Calculated properties

Task: estimate the HSE06 hybrid DFT result for NbRu2Zn (Fm-3m) (on the lattice of WRu2Zn).
Answer: near-Fermi-level density of states (DOS, window half-width ≈ 0.2 eV) 0.612 states/eV per atom, ⟨v_F⟩ 4.670 10⁵ m/s, G_H 109.1 GPa, VRH Young's modulus 289.6 GPa, C11 391.4 GPa and C12 223.9 GPa

Task: estimate the DFT (PBEsol) result for Cd2PbSe2Te (P3m1, no. 156) (using the PbSn2Se2Te cell parameters).
Answer: near-Fermi-level density of states (DOS, window half-width ≈ 0.2 eV) 0.065 states/eV per atom

Task: estimate the PBEsol+SOC result for PtAg3Co3Rh (P-4m2, no. 115).
Answer: near-Fermi-level density of states (DOS, window half-width ≈ 0.2 eV) 1.139 states/eV per atom, largest single-site spin moment (m_max) 1.917 μB and highest atom-resolved orbital moment m_L in absolute value 0.106 μB

Task: estimate the rMS-RPBEl result for Ag2Al (Cmmm).
Answer: near-Fermi-level density of states (DOS, window half-width ≈ 0.2 eV) 0.255 states/eV per atom

Task: estimate the HSE06 hybrid DFT result for FeIr4In3 (P4/mmm) (on the lattice of FeIr4Al3).
Answer: near-Fermi-level density of states (DOS, window half-width ≈ 0.2 eV) 0.267 states/eV per atom, spin polarization around the Fermi energy -39.70 %, C11 676.2 GPa, C12 230.2 GPa, C13 422.4 GPa and C33 460.0 GPa

Task: estimate the rMS-RPBEl result for CoNi5 (Cmmm).
Answer: near-Fermi-level density of states (DOS, window half-width ≈ 0.2 eV) 0.952 states/eV per atom, spin polarization around the Fermi energy -66.67 % and largest single-site spin moment (m_max) 1.803 μB

Task: estimate the DFT (PBEsol) result for AlSnIr2Fe2Ti2 (P-4m2, no. 115) (uniaxially strained by -1% along [110]).
Answer: near-Fermi-level density of states (DOS, window half-width ≈ 0.2 eV) 0.354 states/eV per atom, spin polarization around the Fermi energy 73.05 %, largest single-site spin moment (m_max) 0.590 μB, E_strained − E_unstrained 0.693 meV/atom and uniaxial tensile stress (negative in compression) -1.988 GPa

Task: estimate the WC result for Ti2MoPt (P4/mmm).
Answer: near-Fermi-level density of states (DOS, window half-width ≈ 0.2 eV) 0.709 states/eV per atom and ⟨v_F⟩ 3.300 10⁵ m/s